{"formula": "monoclinic zirconium oxide", "case": "Zn_{Zr} defect, charge -1, spin 1/2, about C1 symmetry, nucleus: Zr with 7 O at 2.06 to 2.28 Å, 2.13 Å from the atom with the most spin", "xc": "DD-PBE0 on HSE06 geometries", "remark": "this charge is never the stable one; the isotropic part lacks core polarization", "⁹¹Zr anisotropic hyperfine coupling constant b (A∥ = a + 2b) [MHz]": 0.53}